LAK on r2SCAN geometries predicts that an O atom (bonded to 1 In and 3 Zn; 3.16 Å from the defect) at interstitial H (charge +1; as a hydroxyl; nearest metals Zn at 2.3 Å, Zn at 2.5 Å, Zn at 2.5 Å, Zn at 2.6 Å and Ga at 2.8 Å) in amorphous In-Ga-Zn oxide (In:Ga:Zn = 2:1:3) (remark: such values missed their lab check; a learned potential made the glass) has an electric quadrupole coupling constant C_Q of the O-17 nucleus of -1.72 MHz.
HSE06 gives substitutional Pd in germanium (net spin 1 μB at charge +1 and 0 μB at charge 0) (remark: the spin is unsure) a (0/+) CTL above the VBM of 0.03 eV and a (0/+) CTL below the CBM of 0.76 eV.
ωB97M-V/SMD//B3LYP-D4 gives the intermediate in the aqueous oxidation of the Si-Ge bond of Si(OH)2F-GeH3 (a cluster model of SiGe) by H2O2 (3 further explicit waters, etchant at 1 mol/L, multistep oxidation; at this point: adduct) a Wiberg bond index (WBI) for the Si-Ge bond to the departing group of 0.83, an IAO charge on the central Si atom of 1.59 e and an IAO partial charge of the leaving germanium atom of 0.11 e.
LAK on r2SCAN geometries predicts that the P6₃mc phase of AlN with 1.39% of its aluminum atoms replaced by silicon (6.7×10²⁰ cm⁻³) (periodic array of neutral dopants, at the undoped r2SCAN lattice, site symmetry m, no spin-orbit coupling) (remark: not checked against measurements; another form is close in energy, and other methods may prefer it) has a total magnetization per dopant atom of 1 μ_B, a local magnetization on Si of 0.10 μ_B and a magnetization on the sites adjacent to Si of 0.13 μ_B.
r2SCAN+rVV10//rev-vdW-DF2 predicts that CH3 coadsorbed with acac on Mo(110) (acac preadsorbed at 2.3 nm⁻²) (1.75 nm² cell, acac: acetylacetonate) (remark: the same calculation in rev-vdW-DF2 missed its lab check on clean surfaces; the layer has a lower arrangement that the search missed) has an energy of adsorption (negative = exothermic) of -2.63 eV.
ωB97M-V//ωB97X-D3(BJ) gives the gas-phase reaction WCl5 + Si(NH2)(OSiH3)3 → W(NHSi(OSiH3)3)Cl4 + HCl (second reactant: a molecular model of an amino group on oxide; surface modeled: silicon oxynitride) an Eckart tunnelling factor κ at 100 °C for the highest TS of 0.88, an Eckart tunnelling factor κ at 200 °C for the highest TS of 0.89, an Eckart tunnelling factor κ at 300 °C for the highest TS of 0.90 and an Eckart tunnelling factor κ at 400 °C for the highest TS of 0.91.
r2SCAN+rVV10 predicts that zinc-doped BeO, hexagonal BN-like polymorph with planarity enforced, 41.7% cation-site doping (stress-free, one quasi-random Be28Zn20O48 cell) (remark: not checked against measurements) has a ΔE vs. wurtzite (B4) of 254.0 meV per formula unit.
RPBE//r2SCAN+rVV10 predicts that the reaction O-H* + SiH(NMe2)3 → O-SiH(NMe2)2* + HNMe2 (first ligand exchange) on monoclinic HfO2(-111) hydroxylated to 2.3 terminal OH/nm² and 2.3 bridging OH/nm² (1.31 nm² cell) (remark: not checked against measurements; other bonds change too; the by-product is still bonded) has a reaction energy from isolated reactants to adsorbed products (before desorption) of 1.80 eV.
DD-PBE0 on HSE06 geometries gives the Ti-B pair (Ti(Mg)–B(Mg)) in magnesia (charge 0, spin 3/2, about C1 symmetry, nucleus: B with 3 O at 1.51 to 1.54 Å and 3 Mg at 2.51 to 2.54 Å, part of the defect, 3.03 Å from the atom with the most spin) (remark: a state with opposed spins is lower; the ground state is unsure) a ¹¹B Fermi contact term A_iso of 227 MHz, an A_dip(¹¹B) (A∥ = A_iso + 2A_dip) of 12.7 MHz, a ¹¹B quadrupolar coupling constant C_Q of -1.58 MHz and a site spin magnetisation (Voronoi-cell integration) of 0.682 electrons.
RPBE on r2SCAN+rVV10 geometries predicts that an orthorhombic (Pca2_1) Hf0.5Zr0.5O2(001) ferroelectric capacitor with Ti-terminated TiN(111) electrodes at zero bias (8 cation planes thick, ordered alloy, rock-salt TiN strained to fit the film, abrupt single-domain model, polarization counted from cubic fluorite, with W in place of all the outermost cations and 1 O added for each outermost cation at its top interface) (remark: not checked against measurements) has an energy asymmetry between the polar states, E(P_up) − E(P_down) of -1.37 J m⁻².
PBEsol predicts that W at the coincidence interface of Rh(111) with Ta-terminated WC-type TaN(0001) (one solute atom per 1.00 nm², matched at 16:13 surface cells, rotated by 13.9°, TaN strained by 1.5% and 1.5%) (remark: the same calculation in r2SCAN missed its lab check; an idealized interface, with no sites tried inside the TaN; the conductor would break within itself first) has a Rice-Wang embrittlement energy per solute atom, signed negative for embrittlers and positive for cohesion enhancers, solute ending up on the TaN fracture surface of 2.83 eV.
DD-r2SCAN predicts that an interstitial N atom in monoclinic zirconium dioxide (net spin 0 μB at charge +3 and 1 μB at charge +2) (remark: such values missed their lab check) has a vertical photoluminescence energy for electron capture at charge +3 of 3.21 eV and a vertical photoionization energy for electron emission from charge state +2 of 5.93 eV.
HSE06 on r2SCAN geometries predicts that a Ga atom (bonded to 5 O; 3.85 Å from the defect) at an O vacancy (charge 0; the missing O was bonded to 3 Ga; nearest metals Ga at 1.5 Å, Ga at 1.6 Å, Ga at 2.2 Å, Ga at 3.1 Å and Zn at 3.5 Å) in amorphous Ga-Zn oxide (Ga:Zn = 5:1) (remark: such values missed their lab check; a learned potential made the glass) has a ⁷¹Ga NMR quadrupolar coupling parameter C_Q of 10.2 MHz.
ωB97X-D3(BJ) predicts that the reactant complex of the gas-phase abstraction Rh(EtCp)(CO)2 + OH → Rh(cyclo[C(CH2CH2)CHCHCHCH])(CO)2 + H2O (doublet) has a S_rel (298 K, 1 bar, separated reactants as zero) of -133.4 J/(mol K), an additional inter-reactant Rh–O bond distance of 2.30 angstrom, a Mayer bond order of the additional Rh–O bond between the two reactants of 0.62, a Hirshfeld fragment charge (first reactant) of 0.34 e and a total spin population on the atoms of the first reactant of 0.65.
r2SCAN with semicore states gives an O atom (bonded to 2 Ga and 1 Zn at 1.84 to 1.97 Å) (the lower in coupling of 2 such) in a-GaZnO (Ga:Zn = 1:1) (defect-free, quenched sample 5) (remark: such values missed their lab check; a learned potential made the glass) an electric quadrupole coupling constant C_Q of the O-17 nucleus of 4.88 MHz.
PBEsol gives lutetium-doped Hf0.5Zr0.5O2 in the polar Pca2_1 phase, Lu on 6.25% of cation sites with compensating V_O on 1.56% of O sites ((001) film at +2% biaxial strain, one quasi-random Hf15Zr15Lu2O63 cell, uniform polarization reversal with the polar and spacer layers swapping roles) (remark: not checked against measurements) an activation barrier for ferroelectric switching of 14.8 meV per formula unit, an energy of the polarization-reversed state with respect to the starting state, for a fixed dopant arrangement of 7.5 meV per formula unit and a switched charge density along c divided by two (P_s) of 42.8 μC/cm2.
r2SCAN gives an In atom (with a share of the trapped electrons; neighbours O at 2.15, 2.28, 2.38 and 2.41 Å; nearest metal In at 3.02 Å; 3.02 Å from the defect) at interstitial H (charge -1; as a hydroxyl; nearest metals In at 2.8 Å, In at 2.8 Å, In at 3.0 Å, In at 3.0 Å and In at 3.2 Å) in a-InGaO (In:Ga = 2:1) (remark: such values missed their lab check, which had only other elements; a learned potential made the glass; metals trap two of the electrons, and in HSE06 such forms are almost never as stable as charge +1; includes a lasting rearrangement of the glass) a ¹¹⁵In quadrupolar coupling constant C_Q of -354 MHz and a quadrupolar asymmetry parameter η_Q of 0.30.
r2SCAN predicts that the F-Be pair (F(i)–Be(Ga)) in gallium(III) nitride (charge -1, Cs symmetry, local vibrational mode: the 3rd highest of 7, mostly of atoms other than the defect's F and Be) (remark: may lie within the host's longitudinal optical band) has a fractional contribution to the kinetic energy of the mode from one nitrogen atom located 1.79 Å from the defect beryllium of 0.38, a fractional contribution to the kinetic energy of the mode from one nitrogen atom located 1.80 Å from the defect beryllium of 0.38 and a fraction of the mode's kinetic energy localized on the defect's F atom of 0.03.
r2SCAN molecular dynamics predicts that one impact of a neutral 25 eV Ar atom on silicon (100)-(2×1) with each dimer atom bonded to one hydrogen, after 6.8 per nm² of the hydrogen is replaced by fluorine (incident along the normal, aimed at a point 0.1 Å from the highest Si atom, on a line that passes 0.59 Å from F 1.5 Å above the top and 0.10 Å from Si at the top, slab at 0 K, at the moment of the greatest force on the projectile) (remark: one trajectory, not a mean) has a force F exerted on the projectile of 26.4 eV/Å, a d(projectile–nearest F) of 1.59 angstrom, a projectile depth d below the host's uppermost atom (d < 0 above it) of -2.63 angstrom and an instantaneous projectile kinetic energy of 11.22 eV.
RPBE on rescaled r2SCAN geometries gives a self-supporting film (orientation (110), thickness 1.91 nm) of AlOs (#221) (9 atomic layers) (remark: this method missed its lab check on elements' work functions) a workfunction ϕ of 4.74 eV.
rev-vdW-DF2 gives N2O adsorbed on the (0001) surface of ruthenium precovered with 2.9 tmm per nm² (1.02 nm² cell, tmm: trimethylenemethane) (remark: this method missed its lab check on clean surfaces) an energy of adsorption (negative = exothermic) of -1.08 eV.
r2SCAN+rVV10 on rev-vdW-DF2 geometries predicts that an ordered monolayer of the carboxylic acid C12H24O3 (R-COOH → RCOO* + ½ H2, R = 11-hydroxyundecyl) on clean platinum (111) surface (4.28 molecules per nm², 2 per cell) (remark: not checked against measurements) has a SAM formation energy per molecule vs the unfunctionalized surface and gas-phase precursor (negative if exothermic) of -1.37 eV and a work function of the unfunctionalized surface of 5.83 eV.
r2SCAN with semicore states predicts that a Ga atom (bonded to 4 O at 1.79 to 1.92 Å) in amorphous Ga2O3 (a-Ga2O3) (defect-free, quenched sample 7) (remark: such values missed their lab check; a learned potential made the glass) has a ⁷¹Ga NMR quadrupolar coupling parameter C_Q of -20.9 MHz.
G0W0@ωB97X-D3(BJ)//ωB97X-D3(BJ) predicts that gaseous Hdmpd (name: 2,4-dimethyl-1,3-pentadiene) has a binding energy of occupied level 7, counted from the highest, with levels of like energy grouped of 14.2 eV, a binding energy of occupied level 8, counted from the highest, with levels of like energy grouped of 14.5 eV, a binding energy of occupied level 9, counted from the highest, with levels of like energy grouped of 15.0 eV, a binding energy of occupied level 10, counted from the highest, with levels of like energy grouped of 15.7 eV, a binding energy of occupied level 11, counted from the highest, with levels of like energy grouped of 16.9 eV and a binding energy of occupied level 12, counted from the highest, with levels of like energy grouped of 18.6 eV.
RPBE on r2SCAN geometries gives Be diffusion via vacancies in iridium monosilicide (#62) (on Si's site, paired with a vacancy of Si, axes b < a < c, rich limits set by the pure elements or spontaneous vacancies, ignoring other compounds) (remark: the same calculation in r2SCAN missed its lab check; diffusion in real samples may be far faster) a diffusion activation energy at the equilibrium vacancy concentration under Ir-rich conditions of 2.54 eV and a diffusion activation energy at the equilibrium vacancy concentration under Si-rich conditions of 3.87 eV.
LC-ωPBE-D3(BJ)/SMD//B3LYP-D4 gives the Ge-Ge bond of the germanium cluster model Ge(GeH3)3-GeH3 undergoing oxidation by H2O2 plus HCl in aqueous solution (3 further explicit waters, etchant at 1 mol/L, its parts already together, one-step oxidation) (remark: this method missed its lab check; the change with temperature is unreliable; ωB97M-V's barriers for Ge and SiGe are far above those from measured etch rates) a log10 of the Eyring rate constant per bond (s⁻¹) at 80 °C and 1 M preassociated etchant of -14.1.
HSE06 on r2SCAN geometries gives an In atom (bonded to 5 O; 3.85 Å from the defect) at an O vacancy (charge +2; the missing O was bonded to 1 In and 2 Zn; nearest metals In at 2.2 Å, Zn at 2.3 Å, Zn at 2.5 Å, In at 3.2 Å and In at 3.7 Å) in a-InZnO (In:Zn = 5:1) (remark: such values missed their lab check, which had only other elements; a learned potential made the glass) a ¹¹⁵In quadrupolar coupling constant C_Q of 210 MHz.
HSE06 gives nitrogen substituting for oxygen together with added hydrogen near the amorphous Al2O3/amorphous InGaZnO4 interface (0.6 Å into the amorphous InGaZnO4 from interface 2) (remark: one site in one model; not checked against measurements) an E_b(H) at constant q = 0 (vs. free H atom, E_b > 0 means bound) of 4.51 eV and a hydrogen binding energy (positive when bound, relative to the free atom) for E_F at the bottom of the conduction band of amorphous InGaZnO4 of 4.15 eV.
PBEsol predicts that the band of the symmetric C-H stretch of CH2 bonded to C and Zn (one mode per cell) at the reacting site after the step O-SiMe3* + ZnEt2 → O-ZnEt* + SiMe3Et (earlier: SiMe3(NMe2) binds at O-H and loses NMe2 as HNMe2) on hydroxylated α-Al2O3(0001), with 15.3 bridging OH per nm² (1.4 nm² cell) (remark: not checked against measurements; another conformer than in r2SCAN+rVV10; the product may have lower forms; rough, from few k-points) has an in-plane IR intensity per cell (x + y) of 8.3 km/mol.
rev-vdW-DF2 gives the reaction SiH3CH3* → CH3* + SiH3* on Si-terminated Mo3Si(110) precovered with 7.4 CH3 per nm² (1.35 nm² cell) (remark: the layer has a lower arrangement that the search missed; the layer rearranges into a higher form than its reference, and a lower one may exist) a length of the breaking C-Si bond in the transition state of 2.29 angstrom, a transition-state imaginary-mode wavenumber with immobile slab atoms, sign dropped of 205 cm-1, a net Bader charge of the adsorbate at the transition state of -0.67 e and an E_ZPE(TS) − E_ZPE(IS) of -0.01 eV.
transition-state theory on HSE06-D3(BJ)//r2SCAN+rVV10 predicts that the reaction O-H* + O-BH2* → (O)2BH* + H2 (later ligand exchange; following O-H* + BH3 → O-BH2* + H2; the grafted B is bonded to one O and one OH of the surface) on amorphous SiO2 surface with 4.1 OH groups per square nanometer (1.45 nm² cell) (remark: r2SCAN+rVV10 missed its lab check on barriers; one patch of a glass that a learned potential made) has a common logarithm of the barrier-crossing rate coefficient in s⁻¹ at 100 °C of 0.2, a common logarithm of the barrier-crossing rate coefficient in s⁻¹ at 200 °C of 2.9, a common logarithm of the barrier-crossing rate coefficient in s⁻¹ at 300 °C of 4.6 and a common logarithm of the barrier-crossing rate coefficient in s⁻¹ at 400 °C of 5.9.
binary-encounter-Bethe (BEB) theory on Hartree-Fock orbitals with an ωB97M-V threshold gives gaseous BCl2(OH2) (name: aquadichloroboron) (remark: this method missed its lab check) a total electron ionization (EI) cross-section maximum of 10.6 Å².